{"compound": "rutile tin dioxide", "space_group": "P42/mnm", "system": "N substitutional on O (NO), charge +3, spin 1, about C1 symmetry, nucleus: Sn with 6 O at 1.96 to 2.30 Å, 3.15 Å from the atom with the most spin", "method": "r²SCAN on HSE06 geometries", "remark": "this charge is never the stable one", "net spin within the atom's Voronoi cell [electrons]": 0.009}
{"compound": "the gas-phase dissociative electron attachment e⁻ + AlHCl → AlCl⁻ + H", "method": "ωB97M-V//ωB97X-D3(BJ)", "remark": "not checked against measurements", "0 K thermochemical threshold energy [eV]": 1.33}
{"compound": "cubic HfN (hafnium nitride)", "space_group": "Fm-3m", "system": "random substitution of nitrogen by sulfur, defect-to-lattice-site ratio 2.9:100, corresponding to 6% of the nitrogen positions", "method": "r²SCAN on PBEsol geometries", "electronic density of states at the Fermi energy, N(EF) [states/(eV atom)]": 0.29}
{"compound": "Ti(NH3)Br3 adsorbed on N/Ti-terminated TiN(100)", "method": "rev-vdW-DF2", "d_min(Ti–N), adsorbate Ti to surface N [angstrom]": 1.94, "nearest-neighbor distance from adsorbate Ti to surface Ti [angstrom]": 3.01, "d_min(Br–Ti), adsorbate Br to surface Ti [angstrom]": 2.68, "d_min(N–Ti), adsorbate N to surface Ti [angstrom]": 2.62, "internal Ti-Br bond length of the adsorbate [angstrom]": 2.54, "internal Ti-N bond length of the adsorbate [angstrom]": 2.33}
{"compound": "amorphous In-Ga-Zn oxide (In:Ga:Zn = 1:3:2)", "system": "mean spectrum of 8 random O atoms, defect-free, quenched sample 2, 1 eV broadening, energy scale calibrated to ZnO's measured peak", "method": "LAK with a full core hole on r²SCAN geometries", "remark": "not checked against measurements; a learned potential made the glass", "O K-edge peak absorption cross section (single peak) [Mb]": 1.04}
{"compound": "gaseous SnBrI⁺", "system": "doublet, cation of: bromoiodotin", "method": "ωB97X-D3(BJ)", "harm. freq. (mode 1/3, ascending) [cm^-1]": 120, "harm. freq. (mode 2/3, ascending) [cm^-1]": 165, "harm. freq. (mode 3/3, ascending) [cm^-1]": 257}
{"compound": "OH/H-terminated Si(100)-(2×1) (one of each per dimer, all OH on the same side of the dimer row)", "system": "loss peak (mostly the O-H stretch of OH bonded to Si) in the infrared difference spectrum (after less before, reacting groups only, field normal to the surface, 20 cm-1 line width) of the step O-H* + SiMe3(NMe2) → O-SiMe3* + HNMe2, A_cell = 1.2 nm²", "method": "r²SCAN+rVV10", "remark": "the product may have lower forms", "harmonic vibrational wavenumber ν̃ [cm^-1]": 3785}
{"compound": "cubic BN (boron nitride)", "space_group": "F-43m", "system": "interstitial C atom (C_i), charge state +1, 1 unpaired electron, free-carrier scattering neglected", "method": "r²SCAN + T-matrix and Boltzmann transport", "remark": "this method missed its lab check on dopants that give free carriers; the defect's scattering is probably a little low; leaves out scattering by the defect's spin or reorientation", "n_defect for a 10% reduction in κL at 300 K [cm^-3]": 5.3e+18, "n_defect for a 50% reduction in κL at 300 K [cm^-3]": 8.5e+19}